Computed values

MgPbS4SnZn [P2/m], +2.4% uniaxial strain along [010] | SCAN0 | theoretical smallest direct gap: 1.434 eV